Calculated properties

| compound | space group | system | theory | remark | surface energy [J/m2] |
|---|---|---|---|---|---|
| Gd16Si8O37 (011) surface | No. 1 | - | r2SCAN | - | 0.89 |
| Ba2GaNbO6 (311) surface | No. 225 | - | r2SCAN | may be polar | 1.82 |
| Ca2SnS4 (112) surface | No. 62 | - | r2SCAN | - | 0.55 |
| orthorhombic silicon diselenide (120) surface | No. 72 | - | r2SCAN+rVV10 | - | 0.13 |
| Hf5Sb3 (11-22) surface | No. 193 | - | r2SCAN | - | 1.15 |
| Os4ZnAl6Si (11-1) surface | No. 3 | - | r2SCAN | may be polar | 2.24 |
| PbCu5Pt2O12 (110) surface | No. 201 | - | r2SCAN | - | 1.18 |
| Li4Ca2Cu6As4S13 | I-42m | (100) surface | r2SCAN | - | 0.37 |
| NbFeBeAl (331) surface | No. 216 | no spin | r2SCAN | may be polar | 2.74 |
| Ba4Ce3HfO12 (01-12) surface | No. 167 | - | r2SCAN | - | 0.94 |
| Ti3W3Be4Si2 | Amm2 | (304) surface | r2SCAN | - | 3.11 |
| Mo2Tc2C3 (10-11) surface | No. 187 | - | r2SCAN | - | 3.36 |
| MnNi2 (013) surface | No. 71 | - | r2SCAN | - | 2.08 |
| ScTiRu4AlSi (210) surface | No. 123 | - | r2SCAN | - | 2.39 |
| K2Mo6N9 (0001) surface | No. 189 | - | r2SCAN | - | 0.48 |
| Li10SrLa4Al4SiO20 (221) surface | No. 8 | - | r2SCAN | - | 1.29 |